Simulation summary

SSeZr₂ (space group Imma); GFN1-xTB (tight binding) (remark: doubtful: it relaxed to a cell whose proportions differ from the given one's by over 8%); volume 21.2 Å³/atom
Al₇Ru₂ (space group P3̄1m); MS-B86bl; volume 15.0 Å³/atom
Hg₃Se₄Te₂Zn₃ (space group Cm), P = 1 GPa; r²SCAN+D3(BJ); volume 27.0 Å³/atom
SrCaCdTeO6 (space group Cm); r2SCAN; volume 13.4 Å³/atom